Calculated properties

tantalum disilicide (P3212), Sc(Ta), 1/9 substitution | r2SCAN | energy of substitution: 0.19 eV
Ir-Al compound IrAl3 (P63/mmc) | r²SCAN+rVV10 (remark: doubtful: it includes the strain energy of another functional's geometry) | heat of formation: -0.74 eV atom⁻¹
Mg5Rh6Te (magnesium rhodium telluride) (Cmmm), (010) surface plane, slab thickness = 13.1 Å | BEEF-vdW | E_vac − EF: 4.33 eV
Zr3TaSe8 (zirconium tantalum selenide) (R-3m), 2D sheet, 1 ML | r²SCAN+rVV10 | density of states within about 0.2 eV of the Fermi energy: 0.371 states/eV per atom
Hf3ZrO8 (hafnium zirconium oxide) (C2/m), V(O)^0 (site 1 of 3), 36-atom host supercell, chemical potentials taken from the elemental phases | r²SCAN+rVV10 (remark: doubtful: it includes the strain energy of another functional's geometry) | defect formation energy: 7.39 eV
InGa4P4As (R3m) | SG4 | hole eff. mass (directional harmonic avg.): 0.172 mₑ
B2 iron monosilicide, Re(Fe), 1/16 substitution | r2SCAN | density of states within about 0.4 eV of the Fermi energy: 0.161 states/eV per atom
Zr-Ga-Al compound ZrGa2Al (I-4m2), Ga(Al)^0, 36-atom host supercell, chemical potentials taken from the elemental phases | r2SCAN | defect formation energy: 0.08 eV
LaPdNi4 (Cmmm), neutral Ni vacancy (8-fold site), 36-atom cell, from the pure elements | r2SCAN (remark: doubtful: a label or description may not fit the structure that was computed) | defect formation energy: 1.62 eV
MgCd2S2Te(11-20) surface (P3m1), slab thickness = 6.4 Å | PBEsol | specific surface energy: 0.38 J/m²
La2AlSi (P21/m), (100) surface, 17.5 Å film | LDA | density of states within about 0.2 eV of the Fermi energy: 1.094 states/eV per atom
Ba-In compound BaIn (Cmcm) | PET-MAD-S 1.6 (machine-learned potential) | volume per atom: 36.3 Å3/atom
CaGe2As2 (R-3m), sheet, 1 layer | LDA (remark: doubtful: it includes the strain energy of another functional's geometry) | heat of formation: -0.32 eV atom⁻¹
Pd2Zn5 (P4/mbm), (100) surface, 13.1 Å film | HSE06 (remark: doubtful: it includes the strain energy of another functional's geometry) | specific surface energy: 1.20 J/m²
SrMn2C2 (strontium manganese carbide) (I4/mmm), (100) surface plane, slab thickness = 3.5 Å | optPBE-vdW | calculated band gap Eg: 0.00 eV
BaMgAsF, (100) film, about 11 Å thick (on the ordered crystal's own axes), with Bi for the outermost As | HISS | calculated band gap Eg: 0.97 eV